Calculated properties

## monoclinic KV2(PO4)3 (Cc, No. 9)
DFT-HSE06 results
computed bandgap energy: 2.69 eV

## cubic ordered In0.25Al0.75P (P-43m, No. 215)
GW (G₀W₀@r2SCAN) results
computed bandgap energy: 2.68 eV

## tetragonal Cs2Sr2BiP (P4mm, No. 99)
DFT-HSE06 results
computed bandgap energy: 1.59 eV

## rhombohedral Na3Cr3GeSe8 (R-3m, No. 166)
DFT-HSE06 results
computed bandgap energy: 0.63 eV

## Li2UGeSe4 (P2/m)
DFT-HSE06 results
computed bandgap energy: 1.58 eV

## monoclinic RbZnBrCl2 (P21/m, No. 11)
DFT-HSE06 results
computed bandgap energy: 5.56 eV

## orthorhombic Sr4Mo3O10 (Immm, No. 71)
DFT-HSE06 results
computed bandgap energy: 0.00 eV

## cubic Ba2TbSbO6 (Fm-3m, No. 225)
DFT-HSE06 results
remark: 4f levels left out
computed bandgap energy: 5.66 eV

## hexagonal GdScH2Br4 (P-6m2, No. 187)
r2SCAN+rVV10 results
computed bandgap energy: 3.04 eV

## orthorhombic Pu2O(PO4)2 (Cmce, No. 64)
DFT-HSE06 results
computed bandgap energy: 3.09 eV

## monoclinic Tl3LaO6 (P21/m, No. 11)
DFT-HSE06 results
computed bandgap energy: 1.26 eV

## monoclinic Pd4AuIn (C2/m, No. 12)
DFT-r2SCAN results
computed bandgap energy: 0.00 eV